Calculated properties

[r2SCAN+D3(BJ)-ATM] Y2I3 (C2/m), Ti substituting for Y (9-fold site), 1 in 12: substitution energy = 1.6 eV
[DFT (r2SCAN)] BaCa2P2 (P-3m1), (10-11) surface, 14.5 Å film: theoretical minimum direct band gap = 1.855 eV
[PET-OMAD-S (machine-learned potential)] KLi2LuSb2 (P-3m1) (remark: without LO-TO splitting): highest optical phonon frequency at Γ = 388 1/cm
[DFT (PBEsol)] intermetallic Fe2CoAl4 (I4/mmm, No. 139), indium replacing aluminum, sublattice concentration 1/16 (remark: doubtful: the average over energy may be far from the value at the Fermi level itself, and can even change the other way): mean density of states in a window of roughly ±0.4 eV centred on EF = 0.776 states/eV per atom
[hybrid DFT (HSE06)] ordered MoS0.5Te1.5, 2D sheet: theoretical width of the largest electronic gap close to EF = 1.524 eV, theoretical energy of the lowest unoccupied state relative to the highest occupied state = 1.524 eV
[DFT (r2SCAN)] intermetallic Zr5Ru4Ni(110) surface (P4/mmm, No. 123), 9.1 Å thin film: surface energy σ = 2.0 J/m^2
[hybrid DFT (HSE06)] intermetallic Ag4ZnIn2(001) surface (C2/m, No. 12), 14.6 Å thin film: workfunction = 4.0 eV
[hybrid DFT (HSE06)] thortveitite-type manganese pyroarsenate(110) surface, 10.4 Å thin film (remark: not the ground state; doubtful: the result may have an error that comes from the set-up or the analysis): largest local spin magnetic moment μ_spin = 4.482 Bohr magnetons